[r²SCAN] Mg₄LuKS₆ in R3̄m, rhombohedral, temperature: 300: lattice thermal conductivity along the most conductive direction at 300 K (BTE, r2SCAN) = 11.23 W/(m·K), average lattice thermal conductivity κ_L at 300 K without isotope scattering (Boltzmann transport equation, r2SCAN) = 8.40 W/(m·K), four-phonon scattering rate of heat-carrying phonons normalized to their total rate at 300 K (Boltzmann equation, r2SCAN functional) = 10.5 %, phonon mean-free-path at a normalised accumulated thermal conductivity of 0.5 at 300 K (Peierls–Boltzmann equation, r²SCAN) = 27.8 nm, lattice thermal conductivity along the a axis at 300 K from the Boltzmann transport equation with r2SCAN = 11.23 W/(m·K), b-axis lattice thermal conductivity at 300 K from the Boltzmann transport equation with r2SCAN = 11.23 W/(m·K)
[r2SCAN+rVV10] CsTl3Sn4S6 in P-1: lattice thermal conductivity along the most conductive direction at 300 K (BTE, r2SCAN) = 0.64 W/(m·K)
[r²SCAN] Th₃As₄ in I4̄3d, cubic, temperature: 300: lattice thermal conductivity along the most conductive direction at 300 K (BTE, r2SCAN) = 3.26 W/(m·K), average lattice thermal conductivity κ_L at 300 K without isotope scattering (Boltzmann transport equation, r2SCAN) = 3.26 W/(m·K), four-phonon scattering rate of heat-carrying phonons normalized to their total rate at 300 K (Boltzmann equation, r2SCAN functional) = 3.9 %, phonon mean-free-path at a normalised accumulated thermal conductivity of 0.5 at 300 K (Peierls–Boltzmann equation, r²SCAN) = 29.0 nm, lattice thermal conductivity along the a axis at 300 K from the Boltzmann transport equation with r2SCAN = 3.26 W/(m·K), b-axis lattice thermal conductivity at 300 K from the Boltzmann transport equation with r2SCAN = 3.26 W/(m·K); vs lab value: thermal conductivity 5.44 W/(m K)
[r²SCAN] Zn2Ge3O8 in P4332: lattice thermal conductivity along the most conductive direction at 300 K (BTE, r2SCAN) = 10.97 W/(m·K)
[r²SCAN] Mg2Mo3O8 in P63mc, temperature: 300: lattice thermal conductivity along the most conductive direction at 300 K (BTE, r2SCAN) = 22.41 W/(m·K), average lattice thermal conductivity κ_L at 300 K without isotope scattering (Boltzmann transport equation, r2SCAN) = 19.94 W/(m·K), four-phonon scattering rate of heat-carrying phonons normalized to their total rate at 300 K (Boltzmann equation, r2SCAN functional) = 1.8 %, phonon mean-free-path at a normalised accumulated thermal conductivity of 0.5 at 300 K (Peierls–Boltzmann equation, r²SCAN) = 77.2 nm, lattice thermal conductivity along the a axis at 300 K from the Boltzmann transport equation with r2SCAN = 22.41 W/(m·K), b-axis lattice thermal conductivity at 300 K from the Boltzmann transport equation with r2SCAN = 22.41 W/(m·K)
[r²SCAN] LiMgAlF6 in P312, temperature: 300, grain: 20: lattice thermal conductivity along the most conductive direction at 300 K (BTE, r2SCAN) = 8.14 W/(m·K), average lattice thermal conductivity κ_L at 300 K without isotope scattering (Boltzmann transport equation, r2SCAN) = 7.92 W/(m·K), four-phonon scattering rate of heat-carrying phonons normalized to their total rate at 300 K (Boltzmann equation, r2SCAN functional) = 5.3 %, phonon mean-free-path at a normalised accumulated thermal conductivity of 0.5 at 300 K (Peierls–Boltzmann equation, r²SCAN) = 18.4 nm, lattice thermal conductivity along the a axis at 300 K from the Boltzmann transport equation with r2SCAN = 7.75 W/(m·K), b-axis lattice thermal conductivity at 300 K from the Boltzmann transport equation with r2SCAN = 7.75 W/(m·K)
[r2SCAN+rVV10] AuSbTe in C2/c, monoclinic, temperature: 300: lattice thermal conductivity along the most conductive direction at 300 K (BTE, r2SCAN) = 3.27 W/(m·K), average lattice thermal conductivity κ_L at 300 K without isotope scattering (Boltzmann transport equation, r2SCAN) = 2.37 W/(m·K), four-phonon scattering rate of heat-carrying phonons normalized to their total rate at 300 K (Boltzmann equation, r2SCAN functional) = 12.4 %, phonon mean-free-path at a normalised accumulated thermal conductivity of 0.5 at 300 K (Peierls–Boltzmann equation, r²SCAN) = 37.6 nm, lattice thermal conductivity along the a axis at 300 K from the Boltzmann transport equation with r2SCAN = 2.72 W/(m·K), b-axis lattice thermal conductivity at 300 K from the Boltzmann transport equation with r2SCAN = 1.29 W/(m·K)
[r²SCAN] Zn₄MgS₅ in P3m1, trigonal: lattice thermal conductivity along the most conductive direction at 300 K (BTE, r2SCAN) = 22.89 W/(m·K)
[r²SCAN] BeSiS3 in C2221, temperature: 300: lattice thermal conductivity along the most conductive direction at 300 K (BTE, r2SCAN) = 27.30 W/(m·K), average lattice thermal conductivity κ_L at 300 K without isotope scattering (Boltzmann transport equation, r2SCAN) = 24.00 W/(m·K), four-phonon scattering rate of heat-carrying phonons normalized to their total rate at 300 K (Boltzmann equation, r2SCAN functional) = 4.7 %, phonon mean-free-path at a normalised accumulated thermal conductivity of 0.5 at 300 K (Peierls–Boltzmann equation, r²SCAN) = 99.8 nm, lattice thermal conductivity along the a axis at 300 K from the Boltzmann transport equation with r2SCAN = 16.39 W/(m·K), b-axis lattice thermal conductivity at 300 K from the Boltzmann transport equation with r2SCAN = 26.58 W/(m·K)
[r2SCAN+rVV10] BeAl2Se4 in I-4, temperature: 300: lattice thermal conductivity along the most conductive direction at 300 K (BTE, r2SCAN) = 17.03 W/(m·K), average lattice thermal conductivity κ_L at 300 K without isotope scattering (Boltzmann transport equation, r2SCAN) = 17.31 W/(m·K), four-phonon scattering rate of heat-carrying phonons normalized to their total rate at 300 K (Boltzmann equation, r2SCAN functional) = 5.3 %, phonon mean-free-path at a normalised accumulated thermal conductivity of 0.5 at 300 K (Peierls–Boltzmann equation, r²SCAN) = 113.3 nm, lattice thermal conductivity along the a axis at 300 K from the Boltzmann transport equation with r2SCAN = 15.30 W/(m·K), b-axis lattice thermal conductivity at 300 K from the Boltzmann transport equation with r2SCAN = 15.30 W/(m·K)
[r²SCAN] GaAuZn₂Te₄ in I4̄2m, tetragonal, temperature: 300: lattice thermal conductivity along the most conductive direction at 300 K (BTE, r2SCAN) = 1.58 W/(m·K), average lattice thermal conductivity κ_L at 300 K without isotope scattering (Boltzmann transport equation, r2SCAN) = 1.49 W/(m·K), four-phonon scattering rate of heat-carrying phonons normalized to their total rate at 300 K (Boltzmann equation, r2SCAN functional) = 27.4 %, phonon mean-free-path at a normalised accumulated thermal conductivity of 0.5 at 300 K (Peierls–Boltzmann equation, r²SCAN) = 28.1 nm, lattice thermal conductivity along the a axis at 300 K from the Boltzmann transport equation with r2SCAN = 1.58 W/(m·K), b-axis lattice thermal conductivity at 300 K from the Boltzmann transport equation with r2SCAN = 1.58 W/(m·K)
[r²SCAN] InLaN₂ in R3̄m, rhombohedral, temperature: 300: lattice thermal conductivity along the most conductive direction at 300 K (BTE, r2SCAN) = 4.12 W/(m·K), average lattice thermal conductivity κ_L at 300 K without isotope scattering (Boltzmann transport equation, r2SCAN) = 4.03 W/(m·K), r2SCAN four-phonon scattering fraction for heat-carrying modes at 300 K = 14 %, phonon mean-free-path at a normalised accumulated thermal conductivity of 0.5 at 300 K (Peierls–Boltzmann equation, r²SCAN) = 8.9 nm, lattice thermal conductivity along the a axis at 300 K from the Boltzmann transport equation with r2SCAN = 3.99 W/(m·K), b-axis lattice thermal conductivity at 300 K from the Boltzmann transport equation with r2SCAN = 3.99 W/(m·K)
[r²SCAN] Bi₄Al₂Ba₃ in C2/c, monoclinic, temperature: 300: lattice thermal conductivity along the most conductive direction at 300 K (BTE, r2SCAN) = 0.82 W/(m·K), average lattice thermal conductivity κ_L at 300 K without isotope scattering (Boltzmann transport equation, r2SCAN) = 0.64 W/(m·K), four-phonon scattering rate of heat-carrying phonons normalized to their total rate at 300 K (Boltzmann equation, r2SCAN functional) = 14.1 %, phonon mean-free-path at a normalised accumulated thermal conductivity of 0.5 at 300 K (Peierls–Boltzmann equation, r²SCAN) = 11.0 nm, lattice thermal conductivity along the a axis at 300 K from the Boltzmann transport equation with r2SCAN = 0.58 W/(m·K), b-axis lattice thermal conductivity at 300 K from the Boltzmann transport equation with r2SCAN = 0.82 W/(m·K)
[r2SCAN+rVV10] Cd₄Ba₉Sb₈Te in Imm2, orthorhombic: lattice thermal conductivity along the most conductive direction at 300 K (BTE, r2SCAN) = 1.23 W/(m·K)
[r²SCAN] Sn₃RbSb₃ in Pnma, orthorhombic, temperature: 300: lattice thermal conductivity along the most conductive direction at 300 K (BTE, r2SCAN) = 1.71 W/(m·K), average lattice thermal conductivity κ_L at 300 K without isotope scattering (Boltzmann transport equation, r2SCAN) = 0.80 W/(m·K), four-phonon scattering rate of heat-carrying phonons normalized to their total rate at 300 K (Boltzmann equation, r2SCAN functional) = 16.9 %, phonon mean-free-path at a normalised accumulated thermal conductivity of 0.5 at 300 K (Peierls–Boltzmann equation, r²SCAN) = 11.8 nm, lattice thermal conductivity along the a axis at 300 K from the Boltzmann transport equation with r2SCAN = 0.44 W/(m·K), b-axis lattice thermal conductivity at 300 K from the Boltzmann transport equation with r2SCAN = 1.71 W/(m·K)
[r²SCAN] Hg₂BaAs₂ in I4₁/amd, tetragonal, temperature: 300: lattice thermal conductivity along the most conductive direction at 300 K (BTE, r2SCAN) = 2.38 W/(m·K), average lattice thermal conductivity κ_L at 300 K without isotope scattering (Boltzmann transport equation, r2SCAN) = 1.95 W/(m·K), four-phonon scattering rate of heat-carrying phonons normalized to their total rate at 300 K (Boltzmann equation, r2SCAN functional) = 16.9 %, phonon mean-free-path at a normalised accumulated thermal conductivity of 0.5 at 300 K (Peierls–Boltzmann equation, r²SCAN) = 21.3 nm, lattice thermal conductivity along the a axis at 300 K from the Boltzmann transport equation with r2SCAN = 2.38 W/(m·K), b-axis lattice thermal conductivity at 300 K from the Boltzmann transport equation with r2SCAN = 2.38 W/(m·K)
[r²SCAN] SnGeTe2 in R3m: lattice thermal conductivity along the most conductive direction at 300 K (BTE, r2SCAN) = 1.50 W/(m·K)
[r2SCAN+rVV10] GeF₄ in I4/mmm, tetragonal, temperature: 300: lattice thermal conductivity along the most conductive direction at 300 K (BTE, r2SCAN) = 6.71 W/(m·K), average lattice thermal conductivity κ_L at 300 K without isotope scattering (Boltzmann transport equation, r2SCAN) = 5.00 W/(m·K), four-phonon scattering rate of heat-carrying phonons normalized to their total rate at 300 K (Boltzmann equation, r2SCAN functional) = 19.0 %, phonon mean-free-path at a normalised accumulated thermal conductivity of 0.5 at 300 K (Peierls–Boltzmann equation, r²SCAN) = 3.6 nm, lattice thermal conductivity along the a axis at 300 K from the Boltzmann transport equation with r2SCAN = 6.71 W/(m·K), b-axis lattice thermal conductivity at 300 K from the Boltzmann transport equation with r2SCAN = 6.71 W/(m·K)
[r²SCAN] InCsSi₇Te₁₂ in P1, triclinic, temperature: 300: lattice thermal conductivity along the most conductive direction at 300 K (BTE, r2SCAN) = 0.19 W/(m·K), average lattice thermal conductivity κ_L at 300 K without isotope scattering (Boltzmann transport equation, r2SCAN) = 0.17 W/(m·K), four-phonon scattering rate of heat-carrying phonons normalized to their total rate at 300 K (Boltzmann equation, r2SCAN functional) = 31.8 %, phonon mean-free-path at a normalised accumulated thermal conductivity of 0.5 at 300 K (Peierls–Boltzmann equation, r²SCAN) = 6.8 nm, lattice thermal conductivity along the a axis at 300 K from the Boltzmann transport equation with r2SCAN = 0.16 W/(m·K), b-axis lattice thermal conductivity at 300 K from the Boltzmann transport equation with r2SCAN = 0.18 W/(m·K)
[r2SCAN+rVV10] HgZnSnTe4 in P-421m, temperature: 300: lattice thermal conductivity along the most conductive direction at 300 K (BTE, r2SCAN) = 1.16 W/(m·K), average lattice thermal conductivity κ_L at 300 K without isotope scattering (Boltzmann transport equation, r2SCAN) = 1.10 W/(m·K), four-phonon scattering rate of heat-carrying phonons normalized to their total rate at 300 K (Boltzmann equation, r2SCAN functional) = 18.6 %, phonon mean-free-path at a normalised accumulated thermal conductivity of 0.5 at 300 K (Peierls–Boltzmann equation, r²SCAN) = 38.7 nm, lattice thermal conductivity along the a axis at 300 K from the Boltzmann transport equation with r2SCAN = 1.16 W/(m·K), b-axis lattice thermal conductivity at 300 K from the Boltzmann transport equation with r2SCAN = 1.16 W/(m·K)
[r2SCAN+rVV10] Sn₂Zn₃P₄Te in I4̄m2, tetragonal, temperature: 300: lattice thermal conductivity along the most conductive direction at 300 K (BTE, r2SCAN) = 23.04 W/(m·K), average lattice thermal conductivity κ_L at 300 K without isotope scattering (Boltzmann transport equation, r2SCAN) = 21.02 W/(m·K), four-phonon scattering rate of heat-carrying phonons normalized to their total rate at 300 K (Boltzmann equation, r2SCAN functional) = 17.0 %, phonon mean-free-path at a normalised accumulated thermal conductivity of 0.5 at 300 K (Peierls–Boltzmann equation, r²SCAN) = 185.9 nm, lattice thermal conductivity along the a axis at 300 K from the Boltzmann transport equation with r2SCAN = 23.04 W/(m·K), b-axis lattice thermal conductivity at 300 K from the Boltzmann transport equation with r2SCAN = 23.04 W/(m·K)
[r²SCAN] VSO₄ in Cmcm, orthorhombic, temperature: 300 (remark: without scattering by spins): lattice thermal conductivity along the most conductive direction at 300 K (BTE, r2SCAN) = 18.57 W/(m·K), average lattice thermal conductivity κ_L at 300 K without isotope scattering (Boltzmann transport equation, r2SCAN) = 14.41 W/(m·K), lattice thermal conductivity along the a axis at 300 K from the Boltzmann transport equation with r2SCAN = 18.57 W/(m·K), b-axis lattice thermal conductivity at 300 K from the Boltzmann transport equation with r2SCAN = 11.56 W/(m·K), phonon thermal conductivity along the c axis at 300 K from r2SCAN Boltzmann transport calculations = 12.96 W/(m·K)
[r²SCAN] AlHg₂KTe₄ in I222, orthorhombic: lattice thermal conductivity along the most conductive direction at 300 K (BTE, r2SCAN) = 0.64 W/(m·K)
[r²SCAN] orthorhombic ZnSiN₂ in Pna2₁, orthorhombic, temperature: 300: lattice thermal conductivity along the most conductive direction at 300 K (BTE, r2SCAN) = 59.75 W/(m·K), average lattice thermal conductivity κ_L at 300 K without isotope scattering (Boltzmann transport equation, r2SCAN) = 57.41 W/(m·K), four-phonon scattering rate of heat-carrying phonons normalized to their total rate at 300 K (Boltzmann equation, r2SCAN functional) = 3.8 %, phonon mean-free-path at a normalised accumulated thermal conductivity of 0.5 at 300 K (Peierls–Boltzmann equation, r²SCAN) = 755.1 nm, lattice thermal conductivity along the a axis at 300 K from the Boltzmann transport equation with r2SCAN = 51.23 W/(m·K), b-axis lattice thermal conductivity at 300 K from the Boltzmann transport equation with r2SCAN = 55.53 W/(m·K)
[r2SCAN+rVV10] TaNaSe₂ in P6₃/mmc, hexagonal, temperature: 300: lattice thermal conductivity along the most conductive direction at 300 K (BTE, r2SCAN) = 11.37 W/(m·K), average lattice thermal conductivity κ_L at 300 K without isotope scattering (Boltzmann transport equation, r2SCAN) = 9.14 W/(m·K), four-phonon scattering rate of heat-carrying phonons normalized to their total rate at 300 K (Boltzmann equation, r2SCAN functional) = 6.2 %, phonon mean-free-path at a normalised accumulated thermal conductivity of 0.5 at 300 K (Peierls–Boltzmann equation, r²SCAN) = 34.3 nm, lattice thermal conductivity along the a axis at 300 K from the Boltzmann transport equation with r2SCAN = 11.37 W/(m·K), b-axis lattice thermal conductivity at 300 K from the Boltzmann transport equation with r2SCAN = 11.37 W/(m·K)
[r²SCAN] ScSbO₄ in P2₁/c, monoclinic, temperature: 300: lattice thermal conductivity along the most conductive direction at 300 K (BTE, r2SCAN) = 24.51 W/(m·K), average lattice thermal conductivity κ_L at 300 K without isotope scattering (Boltzmann transport equation, r2SCAN) = 21.88 W/(m·K), four-phonon scattering rate of heat-carrying phonons normalized to their total rate at 300 K (Boltzmann equation, r2SCAN functional) = 2.9 %, phonon mean-free-path at a normalised accumulated thermal conductivity of 0.5 at 300 K (Peierls–Boltzmann equation, r²SCAN) = 71.1 nm, lattice thermal conductivity along the a axis at 300 K from the Boltzmann transport equation with r2SCAN = 20.45 W/(m·K), b-axis lattice thermal conductivity at 300 K from the Boltzmann transport equation with r2SCAN = 20.43 W/(m·K)
[r²SCAN] AlN in Fm-3m, temperature: 300, grain: 2: lattice thermal conductivity along the most conductive direction at 300 K (BTE, r2SCAN) = 75.31 W/(m·K), average lattice thermal conductivity κ_L at 300 K without isotope scattering (Boltzmann transport equation, r2SCAN) = 75.35 W/(m·K), four-phonon scattering rate of heat-carrying phonons normalized to their total rate at 300 K (Boltzmann equation, r2SCAN functional) = 5.6 %, phonon mean-free-path at a normalised accumulated thermal conductivity of 0.5 at 300 K (Peierls–Boltzmann equation, r²SCAN) = 66.7 nm, lattice thermal conductivity along the a axis at 300 K from the Boltzmann transport equation with r2SCAN = 75.31 W/(m·K), b-axis lattice thermal conductivity at 300 K from the Boltzmann transport equation with r2SCAN = 75.31 W/(m·K); vs lab value: AlN (P63mc): thermal conductivity 170 W/(m K) (packaging material)
[r2SCAN+rVV10] ThTe₂O₆ in P2₁/c, monoclinic, temperature: 300: lattice thermal conductivity along the most conductive direction at 300 K (BTE, r2SCAN) = 1.69 W/(m·K), average lattice thermal conductivity κ_L at 300 K without isotope scattering (Boltzmann transport equation, r2SCAN) = 1.47 W/(m·K), four-phonon scattering rate of heat-carrying phonons normalized to their total rate at 300 K (Boltzmann equation, r2SCAN functional) = 14.0 %, phonon mean-free-path at a normalised accumulated thermal conductivity of 0.5 at 300 K (Peierls–Boltzmann equation, r²SCAN) = 22.4 nm, lattice thermal conductivity along the a axis at 300 K from the Boltzmann transport equation with r2SCAN = 1.68 W/(m·K), b-axis lattice thermal conductivity at 300 K from the Boltzmann transport equation with r2SCAN = 1.46 W/(m·K)
[r²SCAN] BeZn₃S₄ in P4̄m2, tetragonal, temperature: 300: lattice thermal conductivity along the most conductive direction at 300 K (BTE, r2SCAN) = 21.67 W/(m·K), average lattice thermal conductivity κ_L at 300 K without isotope scattering (Boltzmann transport equation, r2SCAN) = 21.31 W/(m·K), four-phonon scattering rate of heat-carrying phonons normalized to their total rate at 300 K (Boltzmann equation, r2SCAN functional) = 9.0 %, phonon mean-free-path at a normalised accumulated thermal conductivity of 0.5 at 300 K (Peierls–Boltzmann equation, r²SCAN) = 234.6 nm, lattice thermal conductivity along the a axis at 300 K from the Boltzmann transport equation with r2SCAN = 21.67 W/(m·K), b-axis lattice thermal conductivity at 300 K from the Boltzmann transport equation with r2SCAN = 21.67 W/(m·K)
[r2SCAN+rVV10] InP, temperature: 300, grain: 20: lattice thermal conductivity along the most conductive direction at 300 K (BTE, r2SCAN) = 70.73 W/(m·K), average lattice thermal conductivity κ_L at 300 K without isotope scattering (Boltzmann transport equation, r2SCAN) = 71.43 W/(m·K), four-phonon scattering rate of heat-carrying phonons normalized to their total rate at 300 K (Boltzmann equation, r2SCAN functional) = 33.6 %, phonon mean-free-path at a normalised accumulated thermal conductivity of 0.5 at 300 K (Peierls–Boltzmann equation, r²SCAN) = 738.4 nm, lattice thermal conductivity along the a axis at 300 K from the Boltzmann transport equation with r2SCAN = 70.73 W/(m·K), b-axis lattice thermal conductivity at 300 K from the Boltzmann transport equation with r2SCAN = 70.73 W/(m·K); vs lab value: thermal conductivity 68 W/(m K) (cubic, 300 K)
[r²SCAN] Nb₂Ta₂MgLi₂O₈ in P2/m, monoclinic, temperature: 300, grain: 20: lattice thermal conductivity along the most conductive direction at 300 K (BTE, r2SCAN) = 26.87 W/(m·K), average lattice thermal conductivity κ_L at 300 K without isotope scattering (Boltzmann transport equation, r2SCAN) = 16.83 W/(m·K), four-phonon scattering rate of heat-carrying phonons normalized to their total rate at 300 K (Boltzmann equation, r2SCAN functional) = 7.4 %, phonon mean-free-path at a normalised accumulated thermal conductivity of 0.5 at 300 K (Peierls–Boltzmann equation, r²SCAN) = 36.1 nm, lattice thermal conductivity along the a axis at 300 K from the Boltzmann transport equation with r2SCAN = 18.03 W/(m·K), b-axis lattice thermal conductivity at 300 K from the Boltzmann transport equation with r2SCAN = 26.87 W/(m·K)
[r²SCAN] NbTaCa₂O₄F₂ in Pbcm, orthorhombic: lattice thermal conductivity along the most conductive direction at 300 K (BTE, r2SCAN) = 18.86 W/(m·K)